DFT results

Compound	System	Theory	Remark	Result
InGaZnO₄ in a low-density amorphous state at 5.24 g/cm³	O atom (neighbours Ga at 1.87 Å (which has 4 O), In at 2.04 Å (5 O), In at 2.11 Å (4 O); 2.51 Å from the defect) at an O vacancy holding one H (charge -1; as H on metal; the missing O was bonded to 1 Ga and 2 Zn; nearest metals Zn at 1.3 Å, Zn at 1.6 Å, Ga at 1.7 Å, In at 3.1 Å and Zn at 3.5 Å)	DFT-r2SCAN	such values missed their lab check; a learned potential made the glass; metals trap two of the electrons, and in HSE06 such forms are almost never as stable as charge +1	C_Q(¹⁷O) 4.48 MHz; quadrupolar asymmetry 0.80
amorphous In-Ga oxide (In:Ga = 3:1)	O atom (bonded to 4 In; 2.58 Å from the defect) at interstitial H (charge -1; as a hydroxyl; nearest metals In at 2.5 Å, In at 2.7 Å, In at 2.7 Å, In at 2.7 Å and In at 2.8 Å)	LAK on r2SCAN geometries	such values missed their lab check; a learned potential made the glass; it may ionize in a larger cell; metals trap two of the electrons, and in HSE06 such forms are almost never as stable as charge +1	C_Q(¹⁷O) 2.89 MHz
non-crystalline In–Ga–Zn oxide with [In]:[Ga]:[Zn] = 5:1:6	O atom (neighbours Zn at 1.93 Å (which has 4 O), Zn at 2.10 Å (4 O), In at 2.13 Å (5 O), In at 2.42 Å (4 O); 3.05 Å from the defect) at an O vacancy holding one H (charge -1; as H on metal; the missing O was bonded to 2 In and 2 Zn; nearest metals In at 1.6 Å, In at 1.9 Å, In at 2.5 Å, Zn at 2.5 Å and Zn at 2.8 Å)	LAK on r2SCAN geometries	such values missed their lab check; a learned potential made the glass; it may ionize in a larger cell; metals trap two of the electrons, and in HSE06 such forms are almost never as stable as charge +1; includes a lasting rearrangement of the glass	C_Q(¹⁷O) -2.36 MHz; quadrupolar asymmetry 0.64
non-crystalline In–Ga–Zn oxide with [In]:[Ga]:[Zn] = 1:1:2	O atom (bonded to 2 In and 2 Zn; 2.62 Å from the defect) at an O vacancy holding two H (charge +2; as one H on metal and a hydroxyl; the missing O was bonded to 3 In and 1 Zn; nearest metals Zn at 1.9 Å, In at 2.0 Å, In at 2.3 Å, In at 2.9 Å and Zn at 3.7 Å)	HSE06 on r2SCAN geometries	such values missed their lab check; a learned potential made the glass	C_Q(¹⁷O) 2.85 MHz
non-crystalline In–Ga–Zn oxide with [In]:[Ga]:[Zn] = 4:2:3	O atom (bonded to 2 In and 2 Zn at 2.03 to 2.15 Å), defect-free quenched configuration #6	r2SCAN with semicore states	such values missed their lab check; a learned potential made the glass	C_Q(¹⁷O) 2.96 MHz
non-crystalline In–Ga–Zn oxide with [In]:[Ga]:[Zn] = 3:2:1	O atom (bonded to 3 Ga at 1.86 to 1.88 Å), defect-free quenched configuration #2	DFT-r2SCAN	such values missed their lab check; a learned potential made the glass	C_Q(¹⁷O) 4.18 MHz; quadrupolar asymmetry 0.24
non-crystalline In–Ga–Zn oxide with [In]:[Ga]:[Zn] = 1:3:2	O atom (bonded to 1 In, 1 Ga and 1 Zn; 3.00 Å from the defect) at an O vacancy (charge 0; the missing O was bonded to 2 In and 1 Ga; nearest metals Ga at 1.6 Å, In at 1.7 Å, In at 2.2 Å, Zn at 2.7 Å and Ga at 2.7 Å)	LAK on r2SCAN geometries	such values missed their lab check; a learned potential made the glass	C_Q(¹⁷O) 3.22 MHz
amorphous ternary oxide containing indium and zinc in a mole ratio of 1 to 2	O atom (bonded to 2 In and 2 Zn; 3.98 Å from the defect) at interstitial H (charge -1; as H on metal; nearest metals In at 1.9 Å, In at 1.9 Å, In at 3.1 Å, Zn at 3.1 Å and Zn at 3.2 Å)	HSE06 on r2SCAN geometries	such values missed their lab check; a learned potential made the glass; usually not the lowest form at this charge	C_Q(¹⁷O) 1.57 MHz
amorphous In-Ga-Zn oxide (In:Ga:Zn = 3:1:2)	O atom (of a hydroxyl; neighbours In at 2.14 Å (which has 6 O), In at 2.31 Å (6 O), In at 2.46 Å (6 O); H at 0.977 Å; 0.98 Å from the defect) at interstitial H (charge +1; as a hydroxyl; nearest metals In at 2.6 Å, In at 2.7 Å, In at 2.8 Å, Ga at 2.8 Å and In at 2.9 Å)	DFT-r2SCAN	such values missed their lab check; a learned potential made the glass	C_Q(¹⁷O) -5.48 MHz; quadrupolar asymmetry 0.51
non-crystalline In–Ga–Zn oxide with [In]:[Ga]:[Zn] = 2:1:1	O atom (bonded to 2 In and 1 Ga; 3.15 Å from the defect) at interstitial H (charge +1; as a hydroxyl; nearest metals Zn at 2.5 Å, In at 2.6 Å, In at 2.7 Å, In at 2.9 Å and In at 3.2 Å)	DFT-r2SCAN	such values missed their lab check; a learned potential made the glass	C_Q(¹⁷O) 4.43 MHz; quadrupolar asymmetry 0.61
amorphous ternary oxide containing indium and zinc in a mole ratio of 1 to 3	O atom (bonded to 1 In and 3 Zn; 3.94 Å from the defect) at interstitial H (charge +1; as a hydroxyl; nearest metals Zn at 2.3 Å, Zn at 2.4 Å, Zn at 2.4 Å, Zn at 2.6 Å and Zn at 2.6 Å)	DFT-r2SCAN	such values missed their lab check; a learned potential made the glass	C_Q(¹⁷O) -2.86 MHz; quadrupolar asymmetry 0.89